{"compound": "AlSb (aluminium antimonide)", "space_group": "F-43m, No. 216", "system": "under (111)[-1-12] shear, all other stress components relaxed", "method": "r2SCAN", "distance between the Al-Sb neighbours that the load stretches most (at 0% shear strain) [Å]": 2.674, "distance between the Al-Sb neighbours that the load stretches most (at 1.4% shear strain) [Å]": 2.674, "distance between the Al-Sb neighbours that the load stretches most (at 3.5% shear strain) [Å]": 2.675, "distance between the Al-Sb neighbours that the load stretches most (at 7% shear strain) [Å]": 2.679, "distance between the Al-Sb neighbours that the load stretches most (at 10.5% shear strain) [Å]": 2.687, "distance between the Al-Sb neighbours that the load stretches most (at 14% shear strain) [Å]": 2.698}
{"compound": "gaseous TeH(OtBu)⁺", "system": "doublet, cation of: (tert-butoxo)hydridotellurium", "method": "ωB97X-D3(BJ)", "remark": "the ion is at best metastable", "zero-point energy [eV]": 3.627}
{"compound": "gaseous AlBr3(NCMe)", "system": "name: (acetonitrile)tribromoaluminium", "method": "G0W0@ωB97X-D3(BJ)//ωB97X-D3(BJ)", "binding energy of occupied level 1 (counted from the highest, with levels of like energy grouped) [eV]": 9.8}
{"compound": "unsupported (101) nanosheet comprising 6 cationic layers of t-HfO2 (P42/nmc)", "system": "indexed on a 3.6 × 3.6 × 5.2 Å cell, with 2 H2O taken up on each face, doped with 1 La for Hf and 1 interstitial H per 45 Å² cell, dopants in the middle layers", "method": "LDA on r2SCAN+rVV10 geometries", "remark": "not checked against measurements", "solution energy (taking up hexagonal La2O3 and H2O and giving off monoclinic HfO2) [eV per La]": -0.038}